First-principles data

1. C27H22N2O in P-1, under 1 GPa pressure: TASK calculated smallest direct gap 2.343 eV
2. InScN2 in P-3m1, keeping the GaScN2 lattice: hybrid DFT (HSE06) calculated smallest direct gap 3.082 eV, harmonic average of the effective mass of holes over crystal directions 0.808 mₑ
3. MgLi2SnS4 in I-42m: hybrid DFT (HSE06) calculated smallest direct gap 3.431 eV
4. In4Al2P3As3 in P3m1: PBEsol+D3(BJ) calculated smallest direct gap 0.505 eV
5. 2H-AlP, -1.5% (0001) biaxial strain: GW (G₀W₀@PBEsol) calculated smallest direct gap 3.557 eV; vs measured: unstrained AlP (phase not stated): smallest direct gap 3.62 eV (77 K)
6. LiTaO3 in Cmcm: HSE06@PBE calculated smallest direct gap 5.666 eV; vs measured: LiTaO3 (R3c): smallest direct gap 4.9 eV (298 K)
7. pyrite-type SnO2 in Pa-3: GW (G₀W₀@r2SCAN) calculated smallest direct gap 2.748 eV; vs measured: SnO2 (P42/mnm): band gap 3.6 eV (n-type)
8. Ba3Sr2CdO6 in C2: DFT-PBEsol calculated smallest direct gap 2.344 eV
9. Pb3O4 in P4_2/mbc, +2% (100) biaxial strain: hybrid DFT (HSE06) calculated smallest direct gap 2.074 eV
10. S in Pnnm, biaxially strained by +3% in the (001) plane, cell otherwise fixed: r2SCANh calculated smallest direct gap 3.325 eV
11. chalcopyrite CuGaSe2 in I-42d, +0.8% (110) biaxial strain: WC (remark: doubtful: the gap is so narrow that the bands may be crossed or inverted) calculated smallest direct gap 0.042 eV; vs measured: unstrained CuGaSe2 (chalcopyrite, I-42d): band gap 1.7 eV
12. GaSiSbN4 in R3: hybrid DFT (HSE06) calculated smallest direct gap 2.967 eV, harmonic average of the effective mass of holes over crystal directions 1.454 mₑ
13. CS2 in P42/mnm, at 2 GPa: evGW0@r2SCAN calculated smallest direct gap 5.176 eV
14. YScInN3 in Imm2, uniaxially strained by -0.75% along [001]: DFT-PBEsol calculated smallest direct gap 1.517 eV
15. NiHgF6 in R-3: DFT-PBEsol calculated smallest direct gap 1.152 eV
16. GeCO4 in I-4: CAM-B3LYP calculated smallest direct gap 10.69 eV, optical transition energy (median) 17.76 eV
17. C4H5N3S in P-1: HSE03+SOC calculated smallest direct gap 4.705 eV
18. Mg2HgZnSe3S in Cm, under 1.5 GPa pressure: PBE0-1/3 calculated smallest direct gap 3.493 eV
19. C6H11I3N2O in P2_1/c: hybrid DFT (HSE06) calculated smallest direct gap 3.088 eV
20. Ga5Al3TeSe7 in P3m1, -2.25% (0001) biaxial strain: HSE06+D3 calculated smallest direct gap 1.413 eV, strain energy per atom 9.777 meV per atom, average in-plane normal stress (+ tensile, − compressive) -2.818 GPa
21. Bi4As2Se3 in P-3m1, -0.75% uniaxial strain along [1-100]: DFT (LDA) calculated smallest direct gap 0.349 eV
22. HgGa4As4Se in R3m: hybrid DFT (HSE06) calculated smallest direct gap 0.946 eV
23. SbNO2F6 in Cmmm: HSE06+D3(BJ) calculated smallest direct gap 5.952 eV
24. Bi2S2Se in R3m: B1WC calculated smallest direct gap 1.018 eV